Crystal; Symmetry; Case; observed; Theory; Result
chalcopyrite CdSiAs2; I-42d, tetragonal; -; band gap = 1.55 eV (chalcopyrite, at Γ); G0W0 with spin-orbit coupling; computed energy band gap 1.53 eV
ordered GaSb0.25As0.75; P-43m, cubic; -; -; r2SCAN+rVV10; "frequency of the lowest Γ-point optical mode 71 cm⁻¹; highest zone-centre vibrational frequency including the LO shift 273 cm⁻¹; highest principal value of the static permittivity tensor ε(0) 14.8"
Cu3In2AlO6; C2/m, monoclinic; -; -; a fit to the RPA's screening (on r2SCAN's bands); inverse screening length 1.38 Å⁻¹
KAlSi3As2; R3m, rhombohedral; temperature: 300; -; Boltzmann equation in PET-MAD, on a structure that the potential relaxed and DFT didn't; "directionally averaged lattice contribution to the thermal conductivity at 300 K (MLFF + BTE) 9.36 W/m-K; largest eigenvalue of the κl tensor at 300 K (MLIP + BTE) 13.00 W/m-K; LTC in the most thermally resistive direction at 300 K from the phonon Boltzmann equation with MLIP force constants 2.08 W/m-K; lattice thermal conductivity anisotropy ratio κ_max/κ_min at 300 K (BTE, machine-learned potential) 6.26; MLIP-BTE average κ_lat at 300 K with no isotope scattering 9.55 W/m-K; mean relative phonon linewidth at 300 K (BTE, machine-learning potential) 0.75 %"
Al2TiO5; P-1, triclinic; nonmagnetic calculation; -; r²SCAN; computed energy band gap 2.57 eV
orthorhombic Gd2TiO5; -; (210) surface plane; -; r²SCAN; E_vac − E_VBM 6.41 eV
AsSe; P2_1/c, monoclinic; -; AsSe (monoclinic, P21/c): density = 4.811 g/cm³; r2SCAN+rVV10; "density 4.68 g/cc; signed distance to the hull of all other phases (positive above) 27 meV atom⁻¹; atomisation energy per atom 2.97 eV atom⁻¹"
Cu2Be11Te12; P3m1, trigonal; -; -; r²SCAN; "density 5.24 g/cc; signed distance to the hull of all other phases (positive above) 56 meV atom⁻¹; atomisation energy per atom 3.43 eV atom⁻¹; density of states at the Fermi level 0.06 per eV per atom"
LaBiTe3; R3m, rhombohedral; -; -; HSE06 with spin-orbit coupling; "Rashba parameter at the conduction band minimum (HSE06) 4.05 eV Å; HSE06 overall share of conduction-band-edge spins along a single axis 50 %; direct–fundamental bandgap difference ΔEg in HSE06 with SOC 0.00 eV; HSE06-calculated overall uniaxial share of spin polarisation at the valence band edge 50 %; valley splitting Δv of the valence band edge at the HSE06 level 0.000 meV"
Ag2MgSiTe4; I-4, tetragonal; -; -; r2SCAN+rVV10; total magnetic moment per atom 0.00 μB per atom
SiI2; P-3m1, trigonal; -; -; r2SCAN+rVV10; "shear modulus 12 GPa; E-modulus 29 GPa"
Lu2Hf2O7; C2/m, monoclinic; -; -; HSE06; computed direct gap Eg^dir 5.97 eV